ClO₄PbRe (Cm) was studied in HSE06 hybrid DFT, where its calculated E_g equals 3.8 eV.